Simulation summary

According to r2SCAN+rVV10, monoclinic ZrRb<sub>3</sub>S<sub>3</sub> (space group C2/m, No. 12) has a volume of 33.2 Å³/atom.
According to r2SCAN+rVV10, rhombohedral TaBi<sub>6</sub>O<sub>12</sub> (space group R-3, No. 148) has a volume of 15.1 Å³/atom.
According to r2SCAN, orthorhombic Lu<sub>2</sub>BaO<sub>4</sub> (space group Cmcm, No. 63) has a volume of 15.0 Å³/atom.
At the r2SCAN level, distorted inverse trirutile Mn<sub>2</sub>TeO<sub>6</sub> shows a volume of 10.7 Å³/atom.
According to r2SCAN, cubic Sc<sub>3</sub>YO<sub>6</sub> (space group Ia-3, No. 206) has a volume of 12.6 Å³/atom.
According to HSE06, Rb2Mg2S3 (space group C2/m) has a volume of 27.9 Å³/atom.
According to r2SCAN, orthorhombic Zr<sub>3</sub>SiC (space group Cmcm, No. 63) has a volume of 17.3 Å³/atom.
At the r2SCAN level, InHf<sub>2</sub>C MAX phase shows a volume of 17.6 Å³/atom.